DFT results

Task: estimate the r2SCAN result for the (11-20) face of TaCrGaC (tantalum chromium gallium carbide) (P-3m1, no. 164) (6.0 Å film).
Answer: near-Fermi-level density of states (DOS, window half-width ≈ 0.2 eV) 0.433 states/eV per atom, spin polarisation near the Fermi level 37.32 % and largest local magnetic moment (spin contribution) 2.567 μB

Task: estimate the r2SCAN+D3(BJ) result for intermetallic MgIr8 (I4/mmm, no. 139).
Answer: near-Fermi-level density of states (DOS, window half-width ≈ 0.2 eV) 0.919 states/eV per atom

Task: estimate the PBEsol result for a (100)-oriented intermetallic AgIn surface (P21/m, no. 11) (6.5 Å film) (remark: doubtful).
Answer: near-Fermi-level density of states (DOS, window half-width ≈ 0.2 eV) 0.530 states/eV per atom

Q: What does r2SCAN give for the (10-10) surface of Zr2V3Ir (P63/mmc) (13.3 Å film)?
A: The near-Fermi-level density of states (DOS, window half-width ≈ 0.2 eV) is 1.113 states/eV per atom.